Calculated properties

compound & symmetry & system & functional & remark & result \\
\hline
monoclinic HfO2 & P21/c & W on Hf's site next to interstitial H, net spin 1 μB at charge +2 and 2 μB at charge +1, in a metastable form at charge +1 & DD-r2SCAN & the pair isn't bound at some charges; such values missed their lab check & emission width at 0 K (electron capture at charge +2) 0.57 eV \\
diamond cubic Si & - & Si–B defect pair (Si$_{\mathrm{i}}$–B$_{\mathrm{Si}}$), total magnetic moment 1 μB for q = 0 and 0 μB for q = -1 & HISS & one charge is never the lowest (negative U); such values missed their lab check & emission width at 0 K (hole capture at charge -1) 0.16 eV \\